Calculated properties

MoSeTe (space group C2/m); SevenNet-0 (machine-learned potential) (remark: doubtful: it includes the strain energy of another functional's geometry); energy relative to the P1 structure -50.51 meV/atom
cubic AlSe2 (space group Pa-3, No. 205); DFT (LDA) (remark: doubtful: it includes the strain energy of another functional's geometry); energy relative to the P1 structure 49.02 meV/atom
hexagonal SeTe (space group P63mc, No. 186); PET-OMAD-S (machine-learned potential); energy relative to the P1 structure 413.1 meV/atom